Calculated properties

Task: estimate the HSE result for NiCN₂ (Cmcm).
Answer: magnetic moment 0.00 Bohr magnetons per atom

Q: What does mTASK give for K₂FeGeTe₄ (I4̄2m) (uniaxial [001] strain of +0.5%)?
A: The magnetic moment is 0.50 Bohr magnetons per atom.

Task: estimate the TASK result for Eu2CdBi2 (Cmc21).
Answer: magnetic moment 2.80 Bohr magnetons per atom

Task: estimate the DFT-LDA result for WFe₂Ni (I4/mmm).
Answer: magnetic moment 0.72 Bohr magnetons per atom

Task: estimate the mBEEF result for Nb₂Mn₃Ge (R3̄m).
Answer: magnetic moment 0.83 Bohr magnetons per atom

Q: What does rVV10 give for HfVSe₂Te₂ (P6̄m2)?
A: The magnetic moment is 0.19 Bohr magnetons per atom.

Q: What does DFT-LDA give for FeAlO₄ (P2₁/c) (remark: not the ground state)?
A: The magnetic moment is 0.49 Bohr magnetons per atom.

Q: What does TM give for ZrCoNiGa (Imm2)?
A: The magnetic moment is 0.46 Bohr magnetons per atom.

Q: What does PBEsol+SOC give for EuPo (Fm3̄m)?
A: The magnetic moment is 3.47 Bohr magnetons per atom.

Q: What does r²SCAN give for Ba₃Mn₂S₆ (I4/mmm)?
A: The magnetic moment is 0.75 Bohr magnetons per atom.

Task: estimate the r2SCAN+rVV10 result for MgMnC₂O₆ (R3̄) (-1% biaxial strain parallel to (101̄0)).
Answer: magnetic moment 0.50 Bohr magnetons per atom

Q: What does vdW-DF-cx give for AgCu₂GaO₄ (I4̄2m) (remark: doubtful: it relaxed to a cell whose proportions differ from the given one's by over 8%)?
A: The magnetic moment is 0.00 Bohr magnetons per atom.